First-principles data

Q: What does r2SCAN+D4 give for AlSiS (R-3m) (orbitals: Al S Si)?
A: The share of Si p at the top of a free layer's filled states is 95 %, the share of Al s at the bottom of a free layer's empty states is 2 %, the share of Al p at the bottom of a free layer's empty states is 53 %, the share of S s at the bottom of a free layer's empty states is 7 %, the share of S p at the bottom of a free layer's empty states is 9 % and the share of Si s at the bottom of a free layer's empty states is 11 %.